Al(111) on LaOBr(001) (matlockite structure) / r²SCAN+rVV10 (remark: this method failed a lab check: a work of adhesion's change between two substrates) / interfacial cleavage energy 0.25 J m⁻² / metal–substrate work of adhesion Wa (not exceeding 2σ_metal) 0.25 J m⁻² / wetting angle 139 degrees
L10 MnPt(110)/trigonal Se(101̄0) / r²SCAN+rVV10 (remark: this method failed a lab check: work of separation) / work of separation (WoS) 1.75 J m⁻²
P4/mmm NbRu(111) on P63/mmc Sr(10-11) / r²SCAN+rVV10 / work of separation (WoS) 2.92 J m⁻² / shortest distance across the interface 3.16 Å / ΔΦ (NbRu relative to Sr) 1.85 eV
I4/mcm Nb5Si3(101) on I4/mcm Mo5Si3(101) / r²SCAN+rVV10 / work of separation (WoS) 5.71 J m⁻² / shortest distance across the interface 2.50 Å / ΔΦ (Nb₅Si₃ relative to Mo₅Si₃) -0.74 eV
Hf₂PTe₂ homobilayer / r²SCAN+rVV10 (remark: this method failed a lab check: work of separation) / reversible work of separation per unit interface area 0.349 J m⁻²
tetragonal CoSn₂(101)/β-BaO₂H₂(001) / r²SCAN+rVV10 (remark: this method failed a lab check: work of separation) / work of separation (WoS) 0.60 J m⁻²
I41/a BaAu2O4(110) on I-42d SiO2(101) / r²SCAN+rVV10 / work of separation (WoS) 0.79 J m⁻² / shortest distance across the interface 1.60 Å / interfacial dipole energy -0.74 eV
Pm-3m ScPd3(100) on I-42m Cu2CdGeTe4(001) / r²SCAN+rVV10 (remark: this method failed a lab check: work of separation) / work of separation (WoS) 1.90 J m⁻²
bcc Cr(111)/monoclinic NbTe₂(201̄) / r²SCAN+rVV10 / work of separation (WoS) 1.65 J m⁻² / shortest distance across the interface 2.56 Å / ΔΦ (Cr relative to NbTe₂) -1.23 eV
tetragonal Nb₅Te₄(110)/hexagonal AlN(112̄0) / r²SCAN+rVV10 (remark: this method failed a lab check: work of separation) / work of separation (WoS) 0.85 J m⁻²
orthorhombic Sb₂Se₃(101)/rhombohedral RbHoO₂(101̄4) / r²SCAN+rVV10 / work of separation (WoS) 0.25 J m⁻² / shortest distance across the interface 2.83 Å / interfacial dipole energy 1.01 eV
monoclinic Cu₂SnS₃(010)/tetragonal HgCdTe₂(100) [zincblende (110)] / r²SCAN+rVV10 / work of separation (WoS) 0.45 J m⁻² / shortest distance across the interface 2.52 Å / interfacial dipole energy 0.46 eV